First-principles data

When the indium tantalum selenide In₂Ta₃Se₆ (space group P-6m2) is calculated with rev-vdW-DF2, the net moment is 0.00 μB per atom.
We ran HSE06 on NbTiLa₂O₃N₃ (space group P2₁) and found that its volume is 12.7 Å³ per atom.
We ran r²SCAN on intermetallic SrCoAl₄ (space group Pmma) and found that its computed band gap is 0.00 eV.
When Y2W3O12 (space group P-1) is calculated with r²SCAN, the volume is 13.5 Å³ per atom.
When Al₄Ga₃AgTl₂S₁₂ (space group P2₁) is calculated with Boltzmann equation in r2SCAN, the share of the lattice thermal conductivity that is tunnelling between modes in r2SCAN at 300 K is 51 %, the ratio of the best direction's lattice thermal conductivity to the worst's at 300 K by the Boltzmann equation in r2SCAN is 1.39, the lattice thermal conductivity in its worst direction at 300 K by the Boltzmann equation in r2SCAN is 0.37 W/(m K), the mean width of the phonons, as a share of their frequency, in r2SCAN at 300 K is 4.3 % and the mean lattice thermal conductivity at 300 K by the Boltzmann equation in r2SCAN is 0.42 W/(m K).
When Ge₄SiO₄Te₂S₄ (space group I-4) (gap: HSE06, wavelength: 193, period: 100, width: 30, height: 150) is calculated with Meep, on r2SCAN with the gap of HSE06, the wire-grid extinction ratio at 193 nm is 27.8 dB and the wire-grid transmittance at 193 nm is 32 %.
We ran r2SCAN+rVV10 on a (100) slab of Sn₈Si₄TeSe₅S₁₀ (space group P1) and found that its surface energy is 0.32 J/m².
When GdB3O6 (space group P-1) is calculated with r²SCAN, the net moment is 0.00 μB per atom.